First-principles data

Formula & Space group & System & Theory & Result & experiment \\
\hline
LaAlPb & I4₁md & - & DFT (r2SCAN) & energy above competing phases 107 meV/atom; states at Fermi level 0.29 per eV per atom & - \\
CrVO4-type indium orthophosphate & - & gap: G0W0 & the Bethe-Salpeter equation (on r2SCAN's bands) & binding energy of the lowest singlet exciton by the Bethe-Salpeter equation 0.523 eV; separation of the lowest singlet from the first that isn't dark 0.000 meV; height of the lowest singlet exciton above the lowest triplet 61.5 meV & - \\
Ti₂CCl₂ & P3̄m1 & - & r2SCAN+rVV10 & formation energy -1.66 eV/atom & - \\
MoTc3Al2B4 & Cmcm & - & DFT (r2SCAN) & volume 10.4 Å³/atom & - \\
RbTl₂BSe₃ & P1̄ & - & r2SCAN+rVV10 & formation energy -0.62 eV/atom & - \\
CaTiGeO₅ & Cc & - & DFT (r2SCAN) & formation energy -2.86 eV/atom & - \\
ordered Ba₀.₂₅Ca₀.₇₅Hg & P4/mmm & - & DFT (r2SCAN) & magnetic moment 0.00 μB/atom & - \\
Sr₄H₄I₃Br & Pmm2 & - & r2SCAN+rVV10 & shear modulus 17.1 GPa; Young's modulus 42.1 GPa & - \\
WC-type hafnium monosulfide & P6̄m2 & - & DFT (r2SCAN) & volume 17.1 Å³/atom & - \\
K4Pt3 & R-3m & - & r2SCAN+rVV10 & volume 31.4 Å³/atom & - \\
rocksalt caesium fluoride & - & - & DFT (r2SCAN) & electronic permittivity 2.27; lowest optical vibration at Γ 124 cm⁻¹; highest vibration at Γ, with the longitudinal shift 238 cm⁻¹ & electronic permittivity = 2.16 \\
AlO(OH) & R3m & - & a switching path (energies and Berry phases in r2SCAN+rVV10) & ideal switching field 7.2 MV/cm & - \\